An In atom (neighbours O at 2.11, 2.12, 2.15 and 2.21 Å; nearest metal Ga at 3.24 Å; 2.31 Å from the defect) with the most spin in its sphere at an O vacancy (charge +1; the missing O was bonded to 3 In and 1 Zn; nearest metals In at 2.3 Å, Zn at 2.5 Å, In at 2.5 Å, In at 2.6 Å and In at 3.0 Å) in amorphous In-Ga-Zn-O (In:Ga:Zn = 1:3:6) was studied in LAK on r2SCAN geometries (remark: not checked against measurements; a learned potential made the glass; it may ionize in a larger cell; the isotropic part lacks core polarization; this form is never the stable one in HSE06), where its isotropic ¹¹⁵In hyperfine coupling equals 3101 MHz, its principal ¹¹⁵In hyperfine value (smallest in size) equals 3052 MHz, its principal ¹¹⁵In hyperfine value (middle in size) equals 3058 MHz and its principal ¹¹⁵In hyperfine value (largest in size) equals 3193 MHz. the gas-phase dissociative ionization e⁻ + ZnPh → Zn⁺ + Ph + 2 e⁻ was studied in ωB97M-V//ωB97X-D3(BJ) (remark: not checked against measurements), where its thermochemical threshold energy at 0 K equals 10.46 eV.